{"compound": "Ti(N(CH3)2)3Cp adsorbed on Si-terminated C54-TiSi2(111) precovered with 7.7 CH3 per nm²", "system": "A = 1.82 nm²", "method": "rev-vdW-DF2", "remark": "this method missed its lab check on clean surfaces; it binds differently on the clean surface", "adsorption energy difference from the bare surface (positive if weaker) [eV]": 0.60}